At the PBEsol level, BiFeS3 (R3m) (at 2 GPa) shows a density of states within about 0.2 eV of the Fermi energy of 0.684 states/eV per atom, a near-EF spin polarization of -50.99 % and a largest local spin magnetic moment μ_spin of 2.147 μB.

At the rSCAN level, IrSn2 (Fm-3m) shows a density of states within about 0.2 eV of the Fermi energy of 0.396 states/eV per atom and a mean Fermi velocity ⟨vF⟩ of 8.177 10⁵ m/s.

According to PBEsol, ZrW3Si2Ge2 (Pmm2) has a density of states within about 0.2 eV of the Fermi energy of 0.460 states/eV per atom.

According to PBEsol, Yb2RbTlS2Se2 (R3m) (-3.6% (0001) biaxial strain) (remark: doubtful) has a density of states within about 0.2 eV of the Fermi energy of 1.487 states/eV per atom and an energy difference ΔE with respect to the unstrained lattice of 14.89 meV/atom.

At the WC+SOC level, Rb2WI6 (Fm-3m) shows a density of states within about 0.2 eV of the Fermi energy of 0.984 states/eV per atom.

At the optB88-vdW level, Pd3Co3Si2Ge (Pm) (+6.75% shear strain between [001] and [010]) shows a density of states within about 0.2 eV of the Fermi energy of 0.800 states/eV per atom, a near-EF spin polarization of -42.49 % and a largest local spin magnetic moment μ_spin of 0.984 μB.

At the PBE level, B2NSb (R3m) shows a density of states within about 0.2 eV of the Fermi energy of 0.201 states/eV per atom and a mean Fermi velocity ⟨vF⟩ of 4.558 10⁵ m/s.

According to PBE, NiAu7 (Fm-3m) (remark: doubtful) has a density of states within about 0.2 eV of the Fermi energy of 0.382 states/eV per atom.

At the PBEsol level, LaCu2Si (R-3m) shows a density of states within about 0.2 eV of the Fermi energy of 0.575 states/eV per atom and a mean Fermi velocity ⟨vF⟩ of 4.740 10⁵ m/s.

According to LDA, TiMg (P4/mmm) has a density of states within about 0.2 eV of the Fermi energy of 1.480 states/eV per atom, a mean Fermi velocity ⟨vF⟩ of 2.794 10⁵ m/s and a largest local spin magnetic moment μ_spin of 0.000 μB.

At the PBE level, PdNiSn2 (Pmc21) shows a density of states within about 0.2 eV of the Fermi energy of 0.273 states/eV per atom.

At the PBEsol level, ZrMoN2 (P-6m2) (+1.5% biaxial strain parallel to (0001), zero out-of-plane strain) shows a density of states within about 0.2 eV of the Fermi energy of 0.278 states/eV per atom, an energy difference ΔE with respect to the unstrained lattice of 9.363 meV/atom and a ⟨σ∥⟩ (tension positive) of 9.662 GPa.